## K2Ta2WO9 in P31m, temperature: 800
PET-MAD corrected by r²SCAN, by heating in classical dynamics results
first structural phase transition temperature (change in average-structure symmetry, MD with a DFT-corrected MLIP): 325 K